[r²SCAN] orthorhombic BrCl2Cs2IPb in Imm2, #44: ⟨dNN⟩ for Cl = 2.816 Å
[r²SCAN] orthorhombic Cl3Cs2I3Te in Fmm2, #42: ⟨dNN⟩ for Cl = 2.563 Å